Measurements on TaSi2 (P6222) find a plasma energy of 2.6 eV (optical). r2SCAN, from the Fermi surface gives TaSi2 in I4/mmm a directionally averaged Drude plasma energy of 5.88 eV.
r2SCAN gives a (001) slab of orthorhombic V₃B₄ (vanadium boride) in Immm, orthorhombic an E_surf of 3.80 J/m².
r2SCAN predicts that the (211) surface of La2Sn2O7 in Fd-3m (remark: may be polar) has an E_surf of 1.77 J/m².
Boltzmann equation in the hybrid HSE06 gives CF-type CaAl₂O₄ a proportion of lattice thermal conductivity due to interband phonon tunnelling at 300 K (Boltzmann transport, HSE06) of 6.00 %, a max-to-min anisotropy ratio of the phonon thermal conductivity at 300 K from HSE06 BTE calculations of 2.32, a lattice thermal conductivity along the least conductive direction at 300 K (BTE, HSE06) of 9.24 W/m·K, a mean frequency-normalised phonon linewidth at 300 K from HSE06 Boltzmann transport of 1.10 %, a mean phonon thermal conductivity at 300 K from Boltzmann transport with the HSE06 hybrid functional of 13.58 W/m·K and a HSE06 mean lattice thermal conductivity κ_lat at 300 K including boundary scattering in 20 nm grains of 6.87 W/m·K.
r2SCAN+rVV10 predicts that Bi3GeS6 in Cmc21 has an incompressibility of 53 GPa.
anisotropic Eliashberg theory in r2SCAN predicts that SmPd2Al3 in P6/mmm has a Tc (anisotropic Eliashberg, r2SCAN, any SOC correction included) of 0.7 K.
PBEsol, with HSE06's band energies gives rhombohedral RbErO₂ (rubidium erbium oxide) in R3̄m, rhombohedral a share of electron resistivity from LA and TA phonon scattering (nearest 5%) of 5 %, an electron transport lifetime τtr of 16 fs, a μn from full matrix elements, maximum over axes of 56 cm²/(V s), an absolute value of the Seebeck coefficient S at n = 10¹⁸ cm⁻³ (n-type, same model) of 470 μV K⁻¹, an electron density-of-states effective mass (HSE06) of 1.25 m_0 and an electron mobility perpendicular to the c axis in a tetragonal, trigonal or hexagonal crystal of 56 cm²/(V s).
phonons alone in r2SCAN, at 300 K predicts that rhombohedral CaErTe₂ (calcium erbium telluride) in R3̄m, rhombohedral has a r2SCAN electron mean free path at 300 K of 6.7 nm.
r2SCAN+rVV10 predicts that hexagonal AlSe (aluminum selenide) in P6₃/mmc, hexagonal has a r2SCAN-BTE phonon thermal conductivity at 300 K, maximised over all directions of 35.13 W/m·K.
r2SCAN+rVV10 predicts that orthorhombic Ca₃AsN in Pnma, orthorhombic has a volumetric mass density of 3.29 g cm⁻³, an energy above the lowest-energy combination of other phases of -139 meV atom⁻¹ and an atomization energy per atom of 4.23 eV per atom.
r2SCAN, for the best-conducting or the mean polarisation predicts that ThSi2-type YSi₂ has a lowest plasmon energy ħω_p (highest-conductivity or averaged polarization) of 15.80 eV.
r2SCAN gives cubic Tl₂TcCl₆ (thallium technetium chloride) in Fm3̄m, cubic a TDDFT absorption depth at 30.4 nm of 34.8 nm, a TDDFT absorption depth at 58.4 nm of 13.5 nm, a reflectivity at 30.4 nm (TDDFT) of 0.22 % and a reflectivity at 58.4 nm (TDDFT) of 5.4 %.
r2SCAN gives monoclinic BaLaF₅ (barium lanthanum fluoride) in C2/c, monoclinic a calculated Eg^dir of 7.51 eV.
Boltzmann equation in r2SCAN+rVV10 gives trigonal Mg₂Ga₂SeS₄ in P3̄m1, trigonal an off-diagonal share of the lattice thermal conductivity at 300 K from r2SCAN Boltzmann transport of 1.77 %, a ratio of the largest to the smallest principal lattice thermal conductivity at 300 K in r2SCAN with van der Waals interactions of 9.01 and a mean phonon Γ/ω (r2SCAN+vdW, 300 K) of 1.5 %.
HSEsol predicts that monoclinic RbO₃ (rubidium oxide) in P2₁/c, monoclinic has a calculated band gap Eg of 3.22 eV.
G0W0 with the Wannier-Mott model (from r2SCAN) gives tetragonal NaInGeSe₄ in I4̄, tetragonal (remark: with the binding by the Wannier-Mott model) a calculated G0W0+BSE optical gap of 3.04 eV and a lowest direct exciton energy (G0W0+BSE) of 3.04 eV.
phonons at Γ and the response to a field (r2SCAN) predicts that monoclinic Mg₂NbN₃ (magnesium niobium nitride) in C2/c, monoclinic has an ε_static as supplied to AMSET of 32.6 and an effective energy of the polar optical phonons of 70 meV.
phonons at Γ and the response to a field (r2SCAN+rVV10) predicts that wurtzite-derived orthorhombic ZnSnN₂ in Pna2₁, orthorhombic (temperature: 600, carriers: holes, doping: 19) has an ε_static as supplied to AMSET of 12.4 and an effective energy of the polar optical phonons of 74 meV.
r2SCAN gives tetragonal Mo₂MnB₂ (molybdenum manganese boride) in P4/mbm, tetragonal a volumetric mass density of 8.36 g cm⁻³, an energy above the lowest-energy combination of other phases of -64 meV atom⁻¹, an atomization energy per atom of 5.86 eV per atom and a Fermi-level density of states of 0.33 per eV per atom.
r2SCAN predicts that a (010) slab of monoclinic Hf₂ZrC₂ (hafnium zirconium carbide) in C2/m, monoclinic has a WF of 3.28 eV.
r2SCAN gives tetragonal Tc₃Al₂ intermetallic in P4/nmm, tetragonal a minimum over directions of the phonon-limited resistivity ρ at 300 K (r2SCAN, with SOC correction if any) of 15.65 μΩ·cm.
r2SCAN predicts that Ca4Al6CrO16 in I-4 has a shear modulus μ of 33 GPa and an E of 86 GPa.
r2SCAN+U predicts that monoclinic CuV₅O₁₂ (copper vanadium oxide) in C2/m, monoclinic has a V/N of 10.8 A^3/atom.
r2SCAN predicts that tetragonal BaCoRuP₂ (barium cobalt ruthenium phosphide) in I4̄m2, tetragonal has an electron–phonon coupling constant times mean square phonon energy (r2SCAN, including any spin–orbit correction) of 167 meV² and a r2SCAN logarithmically averaged phonon energy ħω_log, with the spin-orbit coupling correction if any of 20.3 meV.
Experimentally, Cu3SbS4 (I-42m) has a density of 4.69 g/cm³ (famatinite, 299 K, X-ray cell volume). r2SCAN predicts that famatinite Cu₃SbS₄ has a volumetric mass density of 4.73 g cm⁻³, an energy above the lowest-energy combination of other phases of 15 meV atom⁻¹, an atomization energy per atom of 3.56 eV per atom and a Fermi-level density of states of 0.13 per eV per atom.
Measurements on GaN (hexagonal, P63mc) find a thermal conductivity of 210 W/(m K). Boltzmann equation in r2SCAN gives zinc-blende GaN in F-43m an off-diagonal share of the lattice thermal conductivity at 300 K from r2SCAN Boltzmann transport of 1.00 %, a ratio of κL in the most conductive direction to that in the least conductive at 300 K (Boltzmann transport, r²SCAN) of 1.00, a lattice thermal conductivity along the least conductive direction at 300 K (BTE, r2SCAN) of 224.11 W/m·K, an average phonon broadening relative to mode frequency at 300 K from the BTE with the r2SCAN functional of 0.20 % and a κl,avg at T = 300 K (r²SCAN) of 224.1 W/m·K.
r2SCAN+rVV10 predicts that orthorhombic CrSI in Pmmn, orthorhombic (remark: without scattering by spins) has a lattice thermal conductivity κa at 300 K from r2SCAN BTE calculations of 14.94 W/m·K, a phonon thermal conductivity along b at 300 K from r²SCAN Boltzmann transport calculations of 11.09 W/m·K, a lattice thermal conductivity along the c axis at 300 K (BTE, r2SCAN) of 0.98 W/m·K, an average lattice thermal conductivity κL at 300 K without isotope scattering (Boltzmann transport equation, r2SCAN) of 9.08 W/m·K and a maximum over directions of the lattice thermal conductivity (LTC) at 300 K using r²SCAN with a dispersion correction of 14.9 W/m·K.
r2SCAN+rVV10 predicts that I-Cu₂WS₄ has a magnetic moment per atom of 0.00 μB per atom.
r2SCANh gives tetragonal Ga₂Se₃ (gallium selenide) in I4₁md, tetragonal (remark: without LO-TO splitting) a maximum zone-center phonon frequency (no LO-TO splitting) of 309 cm-1.
DD-RSH-CAM with spin-orbit coupling gives ZrSnO4 in P2/c a calculated Eg^dir − Eg (DD-RSH-CAM) of 0.06 eV.
In the lab, MgSnO3 (phase not stated) shows a thermal conductivity of 0.0808 W/(cm K), or 8.08 W/(m K) (321.7 K, bulk density 5.18 g/cm3, water absorption 0.26%). Boltzmann equation in the hybrid HSE06 predicts that ilmenite-type MgSnO3 in R-3 has a proportion of lattice thermal conductivity due to interband phonon tunnelling at 300 K (Boltzmann transport, HSE06) of 2.33 %, a max-to-min anisotropy ratio of the phonon thermal conductivity at 300 K from HSE06 BTE calculations of 1.10, a lattice thermal conductivity along the least conductive direction at 300 K (BTE, HSE06) of 12.02 W/m·K, a mean relative phonon linewidth at 300 K (HSE06) of 1.4 % and a mean phonon thermal conductivity at 300 K from Boltzmann transport with the HSE06 hybrid functional of 12.82 W/m·K.
r2SCAN predicts that orthorhombic ThCu₂As₂ (thorium copper arsenide) in Pnma, orthorhombic has a shear modulus μ of 51 GPa and an E of 132 GPa.